Calculated properties

We ran rev-vdW-DF2//r²SCAN+rVV10 on the reaction O-H* + SiMe3(NHSiMe3) → O-SiMe2(NHSiMe3)* + CH4 (first ligand exchange) on hydroxylated α-cristobalite SiO$_2$(101) (single silanols, 4.9 OH/nm²) (1.63 nm² cell) (remark: not checked against measurements) and found that its initial-state adsorption energy ΔE$_{ads}$ (negative if energetically favourable) is -0.90 eV, its reaction energy from separated reactants to separated products is -2.03 eV, its net energy change for adsorption plus surface reaction, starting from separated reactants and excluding product desorption is -2.24 eV and its gaseous product desorption energy is 0.21 eV.